DFT results

r2SCAN+rVV10 gives 2H-WS₂ (space group P63/mmc) with Se replacing 2.08% of the S atoms (7.7×10²⁰ cm⁻³) (bulk, neutral dopants in a periodic supercell, pristine r2SCAN+rVV10 lattice constants, 3m site symmetry) (remark: not checked against measurements) an average distance from Se to its nearest neighbors of 2.527 Å, a Se off-center displacement of 0.16 Å and an average nearest-neighbor distance of the replaced atom in the undoped crystal of 2.409 Å.